Calculated properties

crystal & space group & method & formation enthalpy [eV/atom] & measured \\
\hline
ordered TiIn0.2Al0.8 & P4/mmm & DFT (r2SCAN) & -0.40 & - \\
RbK2Gd(AsO4)2 & P-3m1 & DFT (r2SCAN) & -2.20 & - \\
In2Pd2Pt3 & C2/m & DFT (r2SCAN) & -0.42 & - \\
C16H4F8S4 & P2_1/c & r2SCAN+rVV10 & -0.37 & - \\
Ga8Rh4Sc3 & Fm-3m & DFT (r2SCAN) & -0.76 & - \\
Ta3V2W3 & Immm & DFT (r2SCAN) & -0.06 & - \\
As4HfNiPd3Ti2 & Pm & DFT (r2SCAN) & -0.76 & - \\
ordered Cs0.5Rb0.5YSe2 & P-6m2 & r2SCAN+rVV10 & -2.04 & - \\
C9H7Cl2NO & P-1 & r2SCAN+rVV10 & -0.22 & - \\
Br6Hg2Zn & C2/c & r2SCAN+rVV10 & -0.67 & - \\
BaY2F8 & P4/mmm & DFT (r2SCAN) & -4.33 & - \\
AuLa2RbS4 & Cmcm & r2SCAN+rVV10 & -1.87 & - \\
K3Tl4InI8 & R-3m & r2SCAN+rVV10 & -1.04 & - \\
B6CrTi2 & P6/mmm & DFT (r2SCAN) & -0.85 & - \\
Na2LiUSe4 & Fmmm & DFT (r2SCAN) & -1.42 & - \\
Sc2Zn & Cmcm & DFT (r2SCAN) & -0.25 & - \\
Ca4Ga3Zn & Pmm2 & DFT (r2SCAN) & -0.46 & - \\
C8H14K2O12 & P2_1/c & r2SCAN+rVV10 & -0.99 & - \\
C2H8CdN4O8Re2S2 & P2_1/c & r2SCAN+rVV10 & -0.87 & - \\
Br6Cs2KTl3 & C2/m & r2SCAN+rVV10 & -1.46 & - \\
Ca9In4 & I4/m & DFT (r2SCAN) & -0.43 & - \\
In(OH)3 & R-3 & DFT (r2SCAN) & -1.37 & In(OH)3 (Im-3): formation enthalpy = -895 kJ/mol (298 K) \\
La2Pt3InGe4 & P-4m2 & DFT (r2SCAN) & -0.93 & - \\
Fe4Si3Ti & P4/mmm & DFT (r2SCAN) & -0.41 & - \\